First-principles data

hydroxylated (0001) surface of hexagonal La₂O₃ with 10.0 OH groups per nm², Cl atom (bonded to 2 La of the surface; accepting 2 H bonds from O) of reacted HCl (split into Cl (on La) and H (on O)), 0.83 nm⁻² coverage; r2SCAN on r2SCAN+rVV10 geometries (remark: one of several forms of this termination; the surface is metastable, as it has a lower form; other products may be lower; a little less sure, as it converged slowly); Bader charge on core-ionised Cl, counting the hole's positive charge 0.00 e; change in adsorbate Bader electron population from the ground state to the core-hole state (overestimates electron transfer) 0.19
amorphous HfO₂ with a surface OH density of 6.7 nm⁻², Cl atom (bonded to Ge, and to Hf of the surface) of intact adsorbed GeCl4, 0.84 nm⁻² coverage; r2SCAN on r2SCAN+rVV10 geometries (remark: one small patch, and a learned potential made the glass; at best metastable, as a reacted form is lower); ground-state Bader charge of Cl -0.62 e; Bader charge on core-ionised Cl, counting the hole's positive charge 0.04 e; change in adsorbate Bader electron population from the ground state to the core-hole state (overestimates electron transfer) 0.19
Si₀.₅Ge₀.₅(100)(2×1) surface with one chlorine atom bonded to each end of every dimer, surface Cl atom (bonded to Al of the adsorbate; 2.2 Å above the adsorbate-free surface's top heavy atom) beside reacted AlEt3 (split into C4H10AlCl (with Cl from the slab, with no bond to the surface) and C2H5 (on Si)), 0.82 nm⁻² coverage; r2SCAN on r2SCAN+rVV10 geometries (remark: one random arrangement of the alloy; other products may be lower); ground-state Bader charge of Cl -0.82 e; Bader charge on core-ionised Cl, counting the hole's positive charge 0.00 e
hydroxylated monoclinic ZrO2(-111), with 4.5 bridging OH per nm², Cl atom (bonded to Ta; accepting 2 H bonds from O; one of 3 alike) of intact adsorbed TaCl5, coverage 0.75 per nm²; r2SCAN on r2SCAN+rVV10 geometries (remark: a bond of the surface opens); ground-state Bader charge of Cl -0.60 e; Bader charge on core-ionised Cl, counting the hole's positive charge 0.06 e; change in adsorbate Bader electron population from the ground state to the core-hole state (overestimates electron transfer) 0.17; spread of the Cl 2p3/2 initial-state shifts across like atoms (highest minus lowest) 0.28 eV
β-Si3N4(10-10) with 4.5 NH2 and 4.5 NH per nm², Cl atom (bonded to Zr; accepting an H bond from N; one of 2 alike) of intact adsorbed ZrCl4, coverage 0.76 per nm²; r2SCAN on r2SCAN+rVV10 geometries; ground-state Bader charge of Cl -0.68 e; Bader charge on core-ionised Cl, counting the hole's positive charge 0.04 e; change in adsorbate Bader electron population from the ground state to the core-hole state (overestimates electron transfer) 0.14
Ir(111), with a quarter layer of O in fcc hollows (2×2), Cl atom (in Cl4Nb; bonded to Nb) of reacted NbCl5 (split into Cl4Nb (on Ir and O) and Cl (on Ir)), coverage 0.98 per nm²; r2SCAN on r2SCAN+rVV10 geometries (remark: other products may be lower); ground-state Bader charge of Cl -0.52 e; Bader charge on core-ionised Cl, counting the hole's positive charge 0.04 e; change in adsorbate Bader electron population from the ground state to the core-hole state (overestimates electron transfer) 0.84
OH-terminated α-cristobalite SiO₂(101) bearing 4.9 single Si–OH groups per square nanometer, Cl atom (bonded to Mo) of intact adsorbed MoCl5, 0.61 nm⁻² coverage; r2SCAN on r2SCAN+rVV10 geometries; ground-state Bader charge of Cl -0.36 e; Bader charge on core-ionised Cl, counting the hole's positive charge 0.14 e; change in adsorbate Bader electron population from the ground state to the core-hole state (overestimates electron transfer) 0.19
bare α-Al2O3(0001), Cl atom (in Cl5W; bonded to W; one of 3 alike) of reacted WCl6 (split into Cl5OW (with O from the slab, on Al) and Cl (on Al)), coverage 0.73 per nm²; r2SCAN on r2SCAN+rVV10 geometries (remark: other products may be lower; less sure, as electrons probably drifted into a level that the hole pulls down); Bader charge on core-ionised Cl, counting the hole's positive charge 0.08 e; change in adsorbate Bader electron population from the ground state to the core-hole state (overestimates electron transfer) 0.18
clean (111) surface of copper, Cl atom (bonded to 3 Cu of the surface; one of 2 alike) of the adsorbed product of the step MoCl4* → MoCl3* + Cl* (earlier: MoCl5 dissociates at its bond to Cl), 1.14 nm⁻² coverage; r2SCAN on r2SCAN+rVV10 geometries (remark: the product may have lower forms); ground-state Bader charge of Cl -0.53 e; Bader charge on core-ionised Cl, counting the hole's positive charge -0.02 e; change in adsorbate Bader electron population from the ground state to the core-hole state (overestimates electron transfer) 0.61
clean (111) surface of palladium, Cl atom (bonded to 3 Pd of the surface) of reacted SiCl4 (split into Cl3Si (on Pd) and Cl (on Pd)), 0.95 nm⁻² coverage; r2SCAN on r2SCAN+rVV10 geometries (remark: other products may be lower); ground-state Bader charge of Cl -0.37 e; Bader charge on core-ionised Cl, counting the hole's positive charge 0.01 e; change in adsorbate Bader electron population from the ground state to the core-hole state (overestimates electron transfer) 0.66
TiO₂(101) (anatase, clean surface), Cl atom (bonded to Mo, and to Ti of the surface; Cl-Mo 2.86 Å, Cl-surface Ti 2.39 Å) of intact adsorbed MoOCl4, 0.86 nm⁻² coverage; r2SCAN on r2SCAN+rVV10 geometries (remark: partly dissociated, with a bond stretched by over 18%; at best metastable, as a reacted form is lower); ground-state Bader charge of Cl -0.63 e; Bader charge on core-ionised Cl, counting the hole's positive charge 0.04 e; change in adsorbate Bader electron population from the ground state to the core-hole state (overestimates electron transfer) 0.24
molybdenum disilicide (No. 139), Clᵢ migration, kick-out of Si by Cl, highest saddle for diffusion within the (001) plane, Cl coordinated by 3 Si + 3 Mo, host Si relaxed off lattice sites; r2SCAN meta-GGA; partial charge on chlorine from Bader analysis -0.90 e; QTAIM atomic basin volume of Cl 14.6 Å^3